GeSi2O6 (C2, monoclinic) by r2SCAN -> average electron effective mass 0.52 m0
anatase-type tin dioxide by PBEsol -> average electron effective mass 0.21 m0 [expt.: SnO2 (P42/mnm): electron mass = 0.3 m_e (density-of-states)]
TiSiC2 (P63mc, hexagonal), (0001) plane strained biaxially by -3% by r2SCAN -> average electron effective mass 0.40 m0
LuScIn2N4 (Cm, monoclinic) by LAK -> average electron effective mass 0.18 m0
InAl3Sb4 (Amm2), -1% uniaxial strain along [001] by PBE -> average electron effective mass 0.06 m0
Zr3Si3N8 (R3, rhombohedral) by PBEsol -> average electron effective mass 1.06 m0
Ag2Al2SeS3 (C2, monoclinic), (001) plane strained biaxially by +3% by PBEsol -> average electron effective mass 0.18 m0
AlBN2 (Amm2, orthorhombic), at a pressure of 1.5 GPa by rVV10 -> average electron effective mass 0.45 m0
Li6ZnS4 (P63mc, hexagonal) by r2SCAN -> average electron effective mass 0.37 m0
NaAgLi2H8N4 (C2), +3.6% uniaxial strain along [001] by PBEsol -> average electron effective mass 0.56 m0
Sc2InGaO6 (R3, rhombohedral), (0001) plane strained biaxially by -1.5% by PBEsol -> average electron effective mass 0.49 m0
CdI2-type hafnium diselenide, (0001) plane strained biaxially by +1% by vdW-DF2 -> average electron effective mass 0.62 m0
In2Ga2SSe3 (P3m1), -1.2% biaxial strain in the (0001) plane by PBE+D3(BJ) -> average electron effective mass 0.12 m0
In3AlGa2As6 (P31m, trigonal) by r2SCAN -> average electron effective mass 0.05 m0
HgClI (P-4m2, tetragonal) by PBE+D3(BJ) -> average electron effective mass 0.19 m0
Ga6Se5S (Cm, monoclinic) by r2SCAN+D4 (remark: doubtful) -> average electron effective mass 0.17 m0